Simulation summary

[WC] Au4CuIn (P3m1): density of states within about 0.2 eV of the Fermi level = 0.268 states/eV per atom
[r2SCAN-L] VCr7 (I4/mmm): density of states within about 0.2 eV of the Fermi level = 0.604 states/eV per atom
[DFT-r2SCAN] Nb3B2 (P4/mbm): density of states within about 0.2 eV of the Fermi level = 0.270 states/eV per atom
[OFR2] InB3Sb4 (Cm): density of states within about 0.2 eV of the Fermi level = 0.091 states/eV per atom
[DFT-PBEsol] Sc2PdCuAl4 (Amm2): density of states within about 0.2 eV of the Fermi level = 0.314 states/eV per atom, shear modulus (Hill average) = 66.36 GPa, Young's modulus (Hill average) = 165.6 GPa, Poisson's ratio (Hill average) = 0.247, longitudinal speed of sound in a polycrystal = 6.541 km/s, transverse speed of sound in a polycrystal = 3.789 km/s
[DFT (LDA)] Sr2ScAlO6 (Fm-3m), on the lattice of Sr2TiAlO6: density of states within about 0.2 eV of the Fermi level = 0.780 states/eV per atom
[WC] BaSrCuAg (F-43m): density of states within about 0.2 eV of the Fermi level = 0.720 states/eV per atom, mean Fermi velocity = 5.046 10⁵ m/s
[DFT-PBEsol] ZrCuIn5 (P4/mmm): density of states within about 0.2 eV of the Fermi level = 0.439 states/eV per atom
[DFT (LDA)] delta-WC, applied [0001]–[11-20] shear of +4.5%: density of states within about 0.2 eV of the Fermi level = 0.158 states/eV per atom, mean Fermi velocity = 5.301 10⁵ m/s
[LDA (VWN)] Ru3AlNi2 (P3m1): density of states within about 0.2 eV of the Fermi level = 0.823 states/eV per atom
[DFT-PBEsol] Sc2TiO (P63/mmc): density of states within about 0.2 eV of the Fermi level = 0.850 states/eV per atom, shear modulus (Hill average) = 68.39 GPa, Young's modulus (Hill average) = 170.8 GPa, elastic constant C11 = 215.7 GPa, elastic constant C12 = 71.03 GPa, elastic constant C13 = 53.35 GPa
[MS0] ScTi2PtN (I4/mcm) (remark: doubtful: the average over energy may be far from the value at the Fermi level itself, and can even change the other way): density of states within about 0.2 eV of the Fermi level = 0.363 states/eV per atom
[DFT-PBEsol] NbZn2Mg (P4/mmm): density of states within about 0.2 eV of the Fermi level = 0.454 states/eV per atom, mean Fermi velocity = 4.445 10⁵ m/s, shear modulus (Hill average) = 67.35 GPa, Young's modulus (Hill average) = 168.0 GPa, elastic constant C11 = 178.2 GPa, elastic constant C12 = 58.60 GPa
[mBEEF] NiSe2 (P-3m1), ε_biax = -1.2% in the (0001) plane: density of states within about 0.2 eV of the Fermi level = 0.420 states/eV per atom, mean Fermi velocity = 4.776 10⁵ m/s
[rVV10] W2VSe4Te2 (P3m1): density of states within about 0.2 eV of the Fermi level = 0.223 states/eV per atom, spin polarisation near the Fermi level = -14.68 %, largest spin moment on one atom = 0.860 μB
[DFT-HSE06] Ti3Mo2Ni (P4/mmm): density of states within about 0.2 eV of the Fermi level = 0.754 states/eV per atom
[HSE06+D3(BJ)] TiMoS4 (R3m): density of states within about 0.2 eV of the Fermi level = 0.153 states/eV per atom, shear modulus (Hill average) = 42.18 GPa, Young's modulus (Hill average) = 103.7 GPa, elastic constant C11 = 219.0 GPa, elastic constant C12 = 66.61 GPa, elastic constant C13 = 13.10 GPa
[AM05] BaLa2Cu (P4mm): density of states within about 0.2 eV of the Fermi level = 1.231 states/eV per atom, mean Fermi velocity = 2.946 10⁵ m/s
[DFT-HSE06] FePb2 (P42/mnm) (remark: not the ground state; doubtful: the cell isn't fully relaxed): density of states within about 0.2 eV of the Fermi level = 0.464 states/eV per atom, spin polarisation near the Fermi level = -29.68 %, largest spin moment on one atom = 3.264 μB
[DFT-PBEsol] HfZr2 (P-6m2): density of states within about 0.2 eV of the Fermi level = 1.039 states/eV per atom, mean Fermi velocity = 3.177 10⁵ m/s, Drude plasma energy (mean over directions) = 4.205 eV, Drude plasma energy (in the basal plane) = 4.297 eV, Drude plasma energy (along c) = 4.014 eV, resistivity times mean free path, ρλ (mean over directions) = 12.05 10⁻¹⁶ Ω m²
[DFT (LDA)] Ga2Al3N3As2 (Imm2): density of states within about 0.2 eV of the Fermi level = 0.079 states/eV per atom
[r2SCAN+SOC] Pt6ZnSb (Fm-3m): density of states within about 0.2 eV of the Fermi level = 0.503 states/eV per atom
[DFT-r2SCAN] Zr6CuSi2 (P-62m): density of states within about 0.2 eV of the Fermi level = 0.995 states/eV per atom
[DFT (LDA)] TiZrCu2 (P4mm), on the lattice of HfZrCu2: density of states within about 0.2 eV of the Fermi level = 0.664 states/eV per atom, mean Fermi velocity = 3.962 10⁵ m/s
[DFT (LDA)] ordered Sn0.25Si0.75 (Cmcm), ε_biax = -2% in the (001) plane: density of states within about 0.2 eV of the Fermi level = 0.087 states/eV per atom, energy relative to the unstrained cell = 8.582 meV/atom, mean in-plane stress, positive in tension = -3.172 GPa
[WC] NbAl (P63/mmc): density of states within about 0.2 eV of the Fermi level = 0.665 states/eV per atom, mean Fermi velocity = 4.779 10⁵ m/s
[optB88-vdW] CaLaRhCo (Amm2): density of states within about 0.2 eV of the Fermi level = 0.842 states/eV per atom, mean Fermi velocity = 1.993 10⁵ m/s, spin polarisation near the Fermi level = -34.34 %, largest spin moment on one atom = 0.600 μB
[r2SCAN+rVV10] Sc2RuNi (P4/mmm), at 10 GPa: density of states within about 0.2 eV of the Fermi level = 0.372 states/eV per atom
[SOGGA] Ag3Cu (P63/mmc): density of states within about 0.2 eV of the Fermi level = 0.316 states/eV per atom
[DFT-HSE06] WMo2Pt (P42/mmc), cell parameters taken from TiMo2Pt: density of states within about 0.2 eV of the Fermi level = 0.702 states/eV per atom
[optB88-vdW] Co2ZrGe2 (I4/mmm), +1.6% biaxial strain in the (110) plane: density of states within about 0.2 eV of the Fermi level = 0.654 states/eV per atom
[DFT-HSE06] VRuRhPt (Pmmm): density of states within about 0.2 eV of the Fermi level = 0.326 states/eV per atom, mean Fermi velocity = 7.471 10⁵ m/s